| crystal | theory | remark | result |
|---|---|---|---|
| a-SnO2–GeO2–WO3–ZnO (35 mol% SnO2, 30 mol% GeO2, 20 mol% WO3, 15 mol% ZnO) | r²SCAN with HSE06's shift | a learned potential made the glass | calculated Tauc band gap 3.75 eV; index of refraction at 633 nm 1.922 |
| a-Si0.62Al0.38O1.43N0.25 | r²SCAN with HSE06's shift | a learned potential made the glass | calculated Tauc band gap 5.83 eV; index of refraction at 633 nm 1.622 |
| a-Sb45Te30P15As10 | r²SCAN with HSE06's shift | a learned potential made the glass; this method failed a lab check: Tauc gap, between like materials | calculated Tauc band gap 0.400 eV |
| a-Al0.4Si0.4Y0.2O1.03N0.44 | r²SCAN with HSE06's shift | a learned potential made the glass | calculated Tauc band gap 4.88 eV; index of refraction at 633 nm 1.816 |
| amorphous Ga25Ge15Se60 | r²SCAN with HSE06's shift | a learned potential made the glass; this method failed a lab check: Tauc gap, between like materials | calculated Tauc band gap 1.77 eV |
| amorphous Ta50La40Hf10 oxide | r²SCAN with HSE06's shift | a learned potential made the glass | calculated Tauc band gap 4.98 eV; index of refraction at 633 nm 2.053 |
| a-P10S20Si20Te50 | r²SCAN with HSE06's shift | a learned potential made the glass; this method failed a lab check: Tauc gap, between like materials | calculated Tauc band gap 0.984 eV |
| a-Al2O3–SiO2 (34.2 mol% Al2O3, 65.8 mol% SiO2) | r²SCAN with HSE06's shift | a learned potential made the glass | calculated Tauc band gap 6.33 eV; index of refraction at 633 nm 1.570 |
| amorphous As50Sb17Te33 | r²SCAN with HSE06's shift | a learned potential made the glass; this method failed a lab check: Tauc gap, between like materials | calculated Tauc band gap 0.551 eV |
| a-Si0.95Al0.05O1.44N0.36 | r²SCAN with HSE06's shift | a learned potential made the glass | calculated Tauc band gap 6.02 eV; index of refraction at 633 nm 1.615 |
| a-Sb60S31Si9 | r²SCAN with HSE06's shift | a learned potential made the glass; this method failed a lab check: Tauc gap, between like materials | calculated Tauc band gap 0.426 eV |
| amorphous Si94Ca6 oxynitride with 27% N | r²SCAN with HSE06's shift | a learned potential made the glass | calculated Tauc band gap 5.54 eV; index of refraction at 633 nm 1.617 |
| a-SiO2–B2O3–MgO (65.5 mol% SiO2, 21.2 mol% B2O3, 13.3 mol% MgO) | r²SCAN with HSE06's shift | a learned potential made the glass | calculated Tauc band gap 7.50 eV; index of refraction at 633 nm 1.476 |
| amorphous Ge49Sb7Se31S13 | r²SCAN with HSE06's shift | a learned potential made the glass; this method failed a lab check: Tauc gap, between like materials | calculated Tauc band gap 0.841 eV |
| a-Si0.54Al0.24Y0.22O1.33N0.29 | r²SCAN with HSE06's shift | a learned potential made the glass | calculated Tauc band gap 5.36 eV; index of refraction at 633 nm 1.733 |
| a-Al0.5Hf0.5O0.7N0.7 | r²SCAN with HSE06's shift | a learned potential made the glass | calculated Tauc band gap 3.61 eV; index of refraction at 633 nm 2.199 |
| a-Si0.74Ba0.2Zr0.06O0.51N0.86 | r²SCAN with HSE06's shift | a learned potential made the glass | calculated Tauc band gap 3.71 eV; index of refraction at 633 nm 1.926 |
| a-SiO2–P2O5–K2O (66.7 mol% SiO2, 20 mol% P2O5, 13.3 mol% K2O) | r²SCAN with HSE06's shift | a learned potential made the glass | calculated Tauc band gap 7.05 eV; index of refraction at 633 nm 1.483 |
| amorphous Sb20Ag15Ge15Se50 | r²SCAN with HSE06's shift | a learned potential made the glass; this method failed a lab check: Tauc gap, between like materials | calculated Tauc band gap 0.965 eV |
| a-HfO2–Al2O3 (68.4 mol% HfO2, 31.6 mol% Al2O3) | r²SCAN with HSE06's shift | a learned potential made the glass | calculated Tauc band gap 5.87 eV; index of refraction at 633 nm 1.926 |
| amorphous Ti64Pb36 oxide | r²SCAN with HSE06's shift | a learned potential made the glass | calculated Tauc band gap 3.53 eV; index of refraction at 633 nm 2.402 |
| amorphous Si62B23Na15 oxide | r²SCAN with HSE06's shift | a learned potential made the glass | calculated Tauc band gap 7.22 eV; index of refraction at 633 nm 1.475 |
| a-Se79Si14In7 | r²SCAN with HSE06's shift | a learned potential made the glass; this method failed a lab check: Tauc gap, between like materials | calculated Tauc band gap 1.49 eV |
| a-As44Se37S13Ge6 | r²SCAN with HSE06's shift | a learned potential made the glass; this method failed a lab check: Tauc gap, between like materials | calculated Tauc band gap 1.45 eV |